| Formula | Symmetry | System | Theory | Energy liberated on incorporation of CO<sub>2</sub> [eV per molecule] | First-step CO<sub>2</sub> uptake by mass [%] |
|---|---|---|---|---|---|
| monoclinic Ca<sub>2</sub>HfTiO<sub>6</sub> | P2<sub>1</sub>/c | species: CO2 | r2SCAN+U | 1.42 | 10.9 |